First-principles data

Si substituting for Al at the Σ5 (310)[001] symmetric tilt grain boundary in NiAl with the CsCl structure, one solute per 0.78 nm² of GB, occupying the Al site that is most compressed / r2SCAN meta-GGA (remark: not checked against measurements) / segregation energy from a substitutional site in bulk NiAl (negative if bound) -0.22 eV